Calculated properties

1. rocksalt DyAs: PBE heat of formation -1.54 eV per atom; vs experiment: formation enthalpy -1.69 eV/atom (NaCl structure)
2. NaInF4 in P2_1/c: r2SCAN V/N 14.3 Å³/atom
3. Na3PO4 in Pmn2_1: DD-r²SCANH calculated band gap 8.73 eV
4. β-Zn2V2O7 in C2/m: r2SCAN net spin moment 0.00 μ_B/atom
5. CrBO3 in Pnma: PBE mass density 4.04 g/cm^3, E_compound − E_competing phases 53 meV per atom, cohesive energy Ec 6.07 eV per atom
6. Hg2SiO4 in Fddd: HSE06 V/N 15.1 Å³/atom
7. MgZr2N in P63/mmc: r²SCAN+rVV10 heat of formation -1.01 eV per atom
8. AuScO2 in P6_3/mmc: PBEsol heat of formation -2.26 eV per atom
9. YScS3 in Pnma: r²SCAN+rVV10 mean discharge potential against lithium with a lower cut-off of 0.05 V 0.51 V, lithium storage capacity with a lower cutoff voltage of 0.05 V 466 mAh/g, volume change on Li uptake down to 0.05 V 49 %
10. CuFeF7 in P-1: r2SCAN heat of formation -1.90 eV per atom
11. Sc12Ru7 in Im-3, no spin: r2SCAN mass density 5.59 g/cm^3, cohesive energy Ec 5.15 eV per atom, DOS at the Fermi level 1.17 per eV per atom
12. BiMnO3 in Pna2_1: r2SCAN maximum local moment m_max 3.41 μ_B, spontaneous magnetization 0.77 T, magnitude of the spin polarisation of the Fermi-level density of states 100 %, energy by which FM order is favored over the best competing order 68.9 meV per magnetic atom; vs experiment: BiMnO3 (monoclinic perovskite, C2): ordered moment 3.2 μB (for Mn, 20 K, neutron powder diffraction); BiMnO3 (phase not stated): saturation moment per atom 0.72 μB (bulk, low temperature, per perovskite unit cell)